hybrid DFT (HSE06) run on AlB2-type TaB2 (space group P6/mmm), Y substituting for Ta, 6.25% Y finished: density of states within about 0.4 eV of the Fermi level = 0.265 states/eV per atom
DFT (r2SCAN) run on Zr4PdAg (space group P4/mmm, tetragonal), Pd_Ag (q = 0), supercell of 24 atoms finished: largest shift of a host atom = 0.038 Å
MACE-MPA-0 (machine-learned potential) run on Na2TlPO4 (space group I-42m), (100) surface, 11.2 Å film finished: surface energy = 0.46 J/m2
PBEsol+D3(BJ) run on Rb2MgCl2Br2 (space group I4/mmm, tetragonal), (001)-oriented surface, 8.4 Å thick film finished: electron affinity = 1.66 eV
DFT (r2SCAN) run on ordered Sc0.875Al0.125N (space group Pmmm, orthorhombic), V_Sc (q = 0) (site 1 of 4), supercell of 32 atoms finished: mean outward shift of the defect site's first shell of neighbours = 0.112 Å, largest shift of a host atom = 0.140 Å
hybrid DFT (HSE06) run on HfTi2SiO8 (space group Cmm2), (010) surface, 9.7 Å film finished: mean distance to the nearest neighbour = 1.843 Å, distance between the film's outermost nuclei = 8.782 Å, shortest distance between two atoms = 1.739 Å
hybrid DFT (HSE06) run on MgCd2STe2 (space group Cm, monoclinic), Sb_Cd (site 3 of 4), 1 of 12 replaced finished: calculated widest gap near the Fermi level = 0.583 eV, calculated gap between filled and empty levels = 0.583 eV, net spin moment of the cell = 1 μB, largest spin moment on one atom = 0.400 μB
PBEsol+DMFT run on Hf2ZrVSe8 (space group P2/m, monoclinic) finished: largest lasting moment of a d shell in the paramagnet = 1.357 μB, largest instantaneous moment of a d shell = 2.103 μB
hybrid DFT (HSE06) run on Co3Te4 (space group R-3m, rhombohedral), V_Te (q = 0) (site 2 of 2), supercell of 28 atoms finished: net spin moment of the cell = 15.19 μB, largest spin moment on one atom = 2.150 μB
DFT-PBEsol run on Ca6InO8 (space group Fm-3m), neutral In-on-Ca antisite, 30-atom cell finished: density of states within about 0.4 eV of the Fermi level = 0.470 states/eV per atom
DFT (LDA) run on Sc3Ir2In3 (space group P-62m, hexagonal) finished: density of states within about 0.4 eV of the Fermi level = 0.618 states/eV per atom
hybrid DFT (HSE06) run on Y4Pt6ZnPdCd4 (space group Cm, monoclinic) finished: calculated band gap = 0.00 eV
r²SCAN+D3(BJ)-ATM run on MgTiF6 (space group R-3), Ga substituting for Ti, 1 in 4 (remark: doubtful: it includes the strain energy of another functional's geometry) finished: substitution energy = 7.98 eV
hybrid DFT (HSE06) run on Nb5W (space group Cmmm, orthorhombic), V_Nb (q = 0) (next to 12 Nb and 2 W), in the niobium-rich limit, using a cell of 24 atoms (remark: doubtful: it includes the strain energy of another functional's geometry) finished: formation energy = 3.72 eV
DFT (r2SCAN) run on Ca3PClI2 (space group P4/mmm, tetragonal) finished: hole mass (harmonic mean over directions) = 0.389 m_e, shear modulus (Hill average) = 23.82 GPa, Young's modulus (Hill average) = 58.72 GPa, elastic constant C11 = 88.64 GPa, elastic constant C12 = 15.69 GPa, elastic constant C13 = 10.54 GPa
DFT (r2SCAN) run on BaWO4 (space group C2/c, monoclinic), Sn_W, 1 of 4 replaced finished: net spin moment of the cell = 2 μB, largest spin moment on one atom = 0.720 μB
mBEEF run on ζ′-Au5Sn, Pt_Sn, with 25% platinum (remark: doubtful) finished: density of states within about 0.4 eV of the Fermi level = 0.360 states/eV per atom
HSEsol run on Tl3TaS3Se (space group R3m, rhombohedral), V_S (q = 0), supercell of 32 atoms finished: calculated widest gap near the Fermi level = 1.200 eV, calculated gap between filled and empty levels = 1.067 eV
vdW-DF-cx run on TaNi3, (0001) film, film thickness ~13 Å finished: density of states within about 0.2 eV of the Fermi level = 0.435 states/eV per atom
DFT (r2SCAN) run on Sr2Sb2Te (space group I4/mmm, tetragonal), (101)-oriented surface, 16.6 Å thick film finished: ionization energy = 2.62 eV
DFT (r2SCAN) run on Ca4MgTeS4 (space group Immm) finished: hole mass (harmonic mean over directions) = 0.519 m_e, shear modulus (Hill average) = 37.62 GPa, Young's modulus (Hill average) = 92.60 GPa, Poisson's ratio (Hill average) = 0.231, longitudinal speed of sound in a polycrystal = 5.918 km/s, transverse speed of sound in a polycrystal = 3.502 km/s
DFT-PBEsol run on Pd3Sn (space group I4/mmm), (100) surface, 8.1 Å film finished: work function = 4.70 eV
hybrid DFT (HSE06) run on Mg4Ta3MnN8 (space group R-3m, rhombohedral), F_N (next to 3 Mg and 3 Ta), 1 of 16 replaced finished: density of states within about 0.4 eV of the Fermi level = 0.135 states/eV per atom, spin polarisation near the Fermi level = 18.75 %, net spin moment of the cell = 10.29 μB, largest spin moment on one atom = 4.236 μB
r²SCAN+SOC run on In5N2As3 (space group Cm, monoclinic), S_N, 1 of 6 replaced finished: density of states within about 0.4 eV of the Fermi level = 0.118 states/eV per atom